First-principles data

Zn4Cd2Te5Se in Cm by DFT (PBEsol) -> enthalpy of formation -0.4 eV/atom
SrLaFe2O6 in Fm-3m, no. 225 by r2SCAN meta-GGA -> enthalpy of formation -2.5 eV/atom
GeGaAsS in P3m1, no. 156 by RPA@r2SCAN -> enthalpy of formation -0.4 eV/atom
Ti2Zn3Ga in Pmm2, no. 25 by HSE06 hybrid DFT (remark: doubtful: it includes the strain energy of another functional's geometry) -> enthalpy of formation -0.3 eV/atom
LiCu2VSe4 in P-42m, no. 111 by DFT (PBEsol) -> enthalpy of formation -0.6 eV/atom
SrZrCu2 in P4/mmm, no. 123 by HSE06 hybrid DFT -> enthalpy of formation 0.0 eV/atom
ZrNbV2N4 in Pmm2, no. 25 by AM05 (remark: doubtful: it includes the strain energy of another functional's geometry) -> enthalpy of formation -1.5 eV/atom
CsZnScF6 in P312, no. 149 by DFT-LDA -> enthalpy of formation -3.4 eV/atom